Calculated properties

HSE06 predicts that interstitial oxygen (O$_\text{i}$) in InGaZnO$_{4}$ [P2/m, No. 10] (chemically ordered cations, lowest-energy relaxed structure in each charge state) (remark: not checked against measurements) has a charge-state transition level (+/0) referenced to the VBM of 0.79 eV, a shift per unit pressure of the (+1/0) defect level measured from the valence band edge, E$_{T}$ − E$_{V}$ of -25 meV/GPa and a linear pressure coefficient of E$_{CBM}$ − ε(+1/0) of 48 meV/GPa.
In experiments on VSi2 (P6222), the work function is 3.2 eV (298 K). r2SCAN+rVV10//rev-vdW-DF2 gives a (10$\bar{1}$0) slab of VSi$_{2}$ [P6$_{2}$22, No. 180] (outer planes as cut: Si2/Si/V2/Si at depths of 0.0/0.6/1.3/2.0 Å) (remark: not checked against measurements) a workfunction of 4.51 eV.
rev-vdW-DF2 gives the surface reaction CHC_ads → CH_ads + C$_{ads}$ at the Co/Si-terminated (110) surface of CoSi$_{2}$ (remark: not checked against measurements) a Δ$_{r}$E for separately adsorbed species of 0.16 eV.
r2SCAN-D4//ωB97X-D3(BJ) gives the gas-phase dissociation GaHEt2 → GaEt2 + H (remark: not checked against measurements) a bond dissociation energy (BDE) at 0 K of 3.29 eV.
optB88-vdW//r2SCAN+rVV10 gives the reaction RuCp2 → C10H9Ru* + H* (by C-H scission; RuCp2 = bis(cyclopentadienyl)ruthenium) on bare platinum(111) (A = 1.07 nm² per cell) (remark: r2SCAN+rVV10 missed its lab check on barriers; a higher saddle may lie on the way; its electronic state is in doubt) an energy of the transition state with respect to the separated reactants of -0.78 eV.
PBEsol predicts that tetragonal (P42/nmc) Hf0.5Zr0.5O2 with Pb on 9.38% of the cation sites and compensating vacancies on 4.69% of the O sites (stress-free, one quasi-random Zr15Hf14Pb3O61 cell) (remark: not checked against measurements; the tetragonal cell is distorted, and is tetragonal only on average) has a calculated band gap E$_{g}$ (counting any defect levels) of 3.14 eV.
r2SCAN+rVV10//rev-vdW-DF2 predicts that the surface reaction Rh(CH$_{3}$)F$_{5}$_ads → RhF$_{5}$_ads + CH$_{3}$_ads over Rh(111) (remark: this method puts whole depositions too far uphill; the energy of spin polarization is rev-vdW-DF2's; the slab's lower magnetic state isn't used) has a Δ$_{r}$E for separately adsorbed species of -1.00 eV.
scalar-relativistic ωB97M-V gives an isolated pair of neutral He and Mo atoms (lowest electronic state found, head-on collision, by centre-of-mass energy) (remark: not checked against measurements) a classical turning point at 1000 eV of 0.2626 Å and a classical turning point at 3000 eV of 0.1476 Å.
r2SCAN+rVV10 gives TiO$_{2}$ in the rutile structure with Bi on 1 of the Ti sites and H on 1 of the interstitial sites in 8 formula units (most stable of the configurations tested, unstressed P1 structure, axes as in ideal rutile with a ≤ b) (remark: not checked against measurements; the cell is polar, so this may be a frozen ferroelectric's response; undoped rutile TiO2 comes out much too soft; includes local shifts around the defects) a polarization estimated from nominal ionic charges of 17.9 μC/cm².
r2SCAN+rVV10 gives the reaction Te (adatom) + Sb (top layer) → Te (top layer) + Sb (adatom) (an adatom's exchange into the top layer) on clean GaSb(110) surface (A = 1.58 nm² per surface cell) (remark: not checked against measurements; a spin crossing wasn't calculated; a structure isn't fully relaxed; its electronic state is in doubt) a ΔE‡ (from an intermediate) of 0.84 eV and an activation energy of the reverse reaction starting from an intermediate of 0.96 eV.
r2SCAN gives TaN [P$\bar{6}$m2, No. 187] (WC prototype, uniaxial deformation normal to the (11$\bar{2}$0) plane, zero transverse strain) an in-plane normal stress σ_[0001] at σ$_{max}$ (+ for tension) of 14.0 GPa, an in-plane normal stress component orthogonal to [0001] at the stress maximum (positive if tensile) of 28.5 GPa, a d$_{min}$(Ta–N) at peak stress (neighbor pairs of the unstrained lattice) of 2.18 Å and a maximum Ta–N bond length at peak stress (bonds as defined in the unstrained crystal) of 2.53 Å.
r2SCAN+rVV10 predicts that a surface O atom (bonded to Hf, and to C of the adsorbate; 0.4 Å above the adsorbate-free surface's top heavy atom) beside reacted acetic acid (split into C2H3O (on Hf and O) and OH (on Hf)) on bare m-HfO$_{2}$(001) surface (adsorbate coverage of 0.95 per nm²) (remark: the surface is metastable, as it has a lower form; other products may be lower) has a length of the O–Hf bond of 2.08 Å and a r(O_surf–C_ads) of 1.28 Å.
ωB97M-V//ωB97X-D3(BJ) gives the gas-phase dissociation GeH2(py)⁺ → GeH2 + pyridine⁺ (py: pyridine) (remark: not checked against measurements) a ΔE of dissociation at 0 K of 3.34 eV.
HSE06 on r2SCAN geometries predicts that Sn_Si at a Lomer edge dislocation in Si [Fd$\bar{3}$m, No. 227] (Burgers vector 1/2⟨110⟩, line along ⟨110⟩, glide plane (001), core structure: 5/7 ring, one defect per 15.4 Å of line) (remark: the same calculation in r2SCAN missed its lab check; the crystal between the cell's cores is strongly sheared) has a binding energy to the dislocation (positive = attractive) at a Fermi level 0.23 eV above the VBM of 0.99 eV and a binding energy to the dislocation (positive = attractive) at a Fermi level 0.93 eV above the VBM of 0.99 eV.
RPBE + transition-state theory with r2SCAN vibrations gives ZrSi [Cmcm, No. 63] (Zr-rich by 0.2 at.%) (remark: the same calculation in r2SCAN missed its lab check on diffusion in compounds; a lower path may exist) a diffusion activation energy Q of Si along [010] for net transport, not tracer diffusion, at 300 °C of 4.13 eV, a lg D of Si parallel to b at 100 °C, mass-transport diffusivity rather than tracer diffusivity, D in cm² s⁻¹ of -58.0, a lg D of Si parallel to b at 300 °C, mass-transport diffusivity rather than tracer diffusivity, D in cm² s⁻¹ of -38.4 and a lg D of Si parallel to b at 400 °C, mass-transport diffusivity rather than tracer diffusivity, D in cm² s⁻¹ of -33.1.
r2SCAN+rVV10 gives one CO2 molecule in Si$_{4}$O$_{5}$N$_{2}$ (amorphous) (at rest in the lowest-energy site of one cell, centered 2.87 Å from the nearest atom of the pristine glass, shortest contact C–O 2.86 Å) (remark: a learned potential made the glass; for the intact gas, which may also react with the glass) a 7th highest harmonic frequency of the guest (host atoms fixed) of 100 cm⁻¹, a 8th highest harmonic frequency of the guest (host atoms fixed) of 90 cm⁻¹ and a 9th highest harmonic frequency of the guest (host atoms fixed) of 60 cm⁻¹.
HSE06 gives an O vacancy (charge +1; the missing O was bonded to 1 In and 2 Ga; nearest metals Ga at 1.7 Å, In at 1.9 Å, Ga at 2.5 Å, Ga at 3.3 Å and In at 3.4 Å) in In-Ga-O in the amorphous phase (In:Ga at. ratio 1:1) (remark: not checked against measurements; a learned potential made the glass) an energy relative to the average of the two neighboring charge states (positive if this form is never stable) of 1.66 eV.
ωB97X-D3(BJ) gives gaseous S2F10⁻ (doublet, anion of: disulfur decafluoride) a lowest F Hirshfeld atomic charge of -0.20 e, a maximum F partial atomic charge (Hirshfeld) of -0.14 e, a net charge on each S atom from Hirshfeld population analysis of 0.42 e, a lowest Hirshfeld spin population among the fluorine atoms of 0.00, a highest Hirshfeld-partitioned spin population at a single F center of 0.07 and a Hirshfeld spin population on each S atom of 0.22.
RPBE//rev-vdW-DF2 gives the Langmuir–Hinshelwood step acac(ad) + O(ad) → CH$_{3}$C(O)CHC(CH$_{2}$)O(ad) + OH(ad) on Mo(321) (acac: acetylacetonate) (remark: not checked against measurements) a Δ$_{r}$E for separately adsorbed species of 0.19 eV.
scalar-relativistic CCSD(T) predicts that the Kr–Ag pair (neutral atoms, isolated) (most stable electronic state found, E = 0 for the dissociated atoms) (remark: not checked against measurements) has a pair potential V(r) at r = 0.45 Å of 3455.7 eV, a pair potential V(r) at r = 0.5 Å of 2481.1 eV, a pair potential V(r) at r = 0.7 Å of 840.1 eV, a pair potential V(r) at r = 0.8 Å of 517.8 eV, a pair potential V(r) at r = 0.9 Å of 316.9 eV and a pair potential V(r) at r = 1 Å of 195.8 eV.
transition-state theory on optB88-vdW//r2SCAN+rVV10 gives RuO4 adsorbed on a full inhibitor layer of CF3COOH (bound by CF3COOH → C2O2F3* + ½ H2; 6.1 per nm²), less one molecule per cell, on bare copper(111) (A = 1.48 nm² per cell) (remark: not checked against measurements; the inhibitors move aside, over an unknown barrier; with estimated vibrations) a molecular desorption activation energy from the local Arrhenius slope at 250 °C of 2.60 eV, a base-10 logarithm of the rate constant for desorption of the intact molecule in s⁻¹ at 150 °C of -13.9, a base-10 logarithm of the rate constant for desorption of the intact molecule in s⁻¹ at 250 °C of -8.0 and a base-10 logarithm of the rate constant for desorption of the intact molecule in s⁻¹ at 350 °C of -4.0.
r2SCAN+rVV10 gives wurtzite ZnO doped with 33.3% Mg on the cation sites ((0001) film under -1% biaxial strain, one quasirandom Zn$_{32}$Mg$_{16}$O$_{48}$ supercell, lowest of the unconstrained polarization-reversal paths found, 48 f.u. reversed) a volume per cation at the transition state of 23.65 Å^3, a c/a ratio at the transition state of 1.657 and a calculated band gap E$_{g}$ (at the transition state) of 1.99 eV.
PBEsol ΔSCF on HSE06+D3(BJ) geometries predicts that the mean line of the regular O atoms inside the amorphous HfO2 in a stack of amorphous HfO2 on monolayer MoS2 (remark: one small model of the interface) has a core-level O 1s binding energy (from the valence band maximum of monolayer MoS2, calibrated to one measured line) of 529.02 eV.
PBEsol gives the ledge along [011] on the (100) surface terminated by the Al layer of NiAl [Pm$\bar{3}$m, No. 221] (unreconstructed, one layer high, from the vicinal (5 -1 1) surface with terraces 10.1 Å wide, third lowest-energy edge termination in PBEsol at midway chemical potentials, whose least coordinated atom is Al with 4 neighbours, with 1 more Al atom per period than the crystal and its terraces would have) (remark: such dipoles came out smaller than the few measured ones) a step-induced dipole moment μ per edge repeat (μ > 0 lowers the work function) of -0.195 D.
HISS predicts that tungsten replacing silicon (W$_\text{Si}$) in zinc-blende SiGe [F$\bar{4}$3m, No. 216] (ordered alloy, total magnetic moment 2 μB for q = 0 and 1 μB for q = -1) (remark: the same atoms are lower as another defect; the spin is unsure; such values missed their lab check) has a full width at half maximum of the emission band at 0 K for hole capture at charge -1 of 0.09 eV.
r2SCAN + T-matrix and Boltzmann transport predicts that Si on C's site in C [Fd-3m] (neutral, 1e20 defects/cm³) (remark: this method missed its lab check) has a ⟨τ$_{ph}$-def⁻¹⟩ at 4 THz (mass difference only) of 0.083 ns⁻¹, a ⟨τ$_{ph}$-def⁻¹⟩ at 6 THz (mass difference only) of 0.49 ns⁻¹, a ⟨τ$_{ph}$-def⁻¹⟩ at 8 THz (mass difference only) of 1.9 ns⁻¹, a ⟨τ$_{ph}$-def⁻¹⟩ at 12 THz (mass difference only) of 22 ns⁻¹, a ⟨τ$_{ph}$-def⁻¹⟩ at 16 THz (mass difference only) of 110 ns⁻¹ and a ⟨τ$_{ph}$-def⁻¹⟩ at 24 THz (mass difference only) of 58 ns⁻¹.
transition-state theory on optB88-vdW//r2SCAN+rVV10 gives the reaction C4H10O3P* + H2O → BuPO3H2 + OH* at a full inhibitor layer of butylphosphonic acid (bound by BuPO3H2 + OH* → PC4H10O3* + H2O; 4.5 per nm²) on hydroxylated ($\bar{1}$11) surface of monoclinic ZrO$_{2}$, with 4.5 bridging OH groups per nm² (1.33 nm² surface unit cell, gas-phase pressure of 10 Pa) (remark: r2SCAN+rVV10 missed its lab check on layers' densities and losses; a higher saddle may lie on the way; the reference surface relaxed to a lower form) a k$_{B}$ T² d ln k/dT for the reaction from the adsorbed state at 250 °C of 0.69 eV, a log10 of the rate constant from the adsorbed state in s⁻¹ at 250 °C of 5.3, a log10 of the backward rate constant (s⁻¹) at 250 °C of 13.0 and a log10 of the fraction of impinging molecules that react at 250 °C of -13.8.
scalar-relativistic r2SCAN gives an isolated pair of neutral Be and Sr atoms (lowest electronic state found, the interaction energy over the bare nuclei's repulsion) (remark: not checked against measurements) a screening function χ at an internuclear separation of 0.35 Å of 0.153, a screening function χ at an internuclear separation of 0.4 Å of 0.126, a screening function χ at an internuclear separation of 0.45 Å of 0.104, a screening function χ at an internuclear separation of 0.5 Å of 0.0862, a screening function χ at an internuclear separation of 0.6 Å of 0.0615 and a screening function χ at an internuclear separation of 0.7 Å of 0.0457.
HSE06 predicts that a carbon–silicon divacancy (V$_\text{C}$–V$_\text{Si}$) in 4H-SiC [P6$_{3}$mc, No. 186] (4H polytype, charge +1, spin 3/2, on the hexagonal site of C and the hexagonal site of Si, about C3v symmetry, nucleus: Si with 3 C at 1.86 to 1.87 Å, 3.27 Å from the atom with the most spin, mean of 3 alike) (remark: a state with opposed spins is lower; not HSE06's ground state) has a Voronoi spin population of the atom of 0.011 electrons and a local p-channel spin population (PAW-sphere projection) of 0.003 electrons.
ωB97X-D3(BJ) predicts that gaseous LaH3⁻ (doublet, anion of: lanthanum trihydride) has a Hirshfeld partial charge on lanthanum of -0.03 e, a net charge on each H atom from Hirshfeld population analysis of -0.32 e, a La Hirshfeld spin population of 0.98 and a Hirshfeld spin population on each H atom of 0.01.
r2SCAN-D4//ωB97X-D3(BJ) predicts that the splitting of a free HfF$_{3}$Cl molecule into neutral HfF$_{2}$Cl and F fragments (remark: not checked against measurements) has a bond dissociation energy (BDE) at 0 K of 6.89 eV.
transition-state theory on optB88-vdW//r2SCAN+rVV10 predicts that the reaction SiMe2Cl2 → SiC2H6* + Cl* + Cl* (in which further bonds part too; SiMe2Cl2 = dichlorodimethylsilane) on bare tungsten(110) (1.13 nm² surface unit cell, gas-phase pressure of 10 Pa) (remark: r2SCAN+rVV10 missed its lab check on sticking probabilities) has a k$_{B}$ T² d ln k/dT for the reaction from the adsorbed state at 250 °C of 0.42 eV, a log10 of the rate constant from the adsorbed state in s⁻¹ at 250 °C of 8.1 and a log10 of the fraction of impinging molecules that react at 250 °C of -2.2.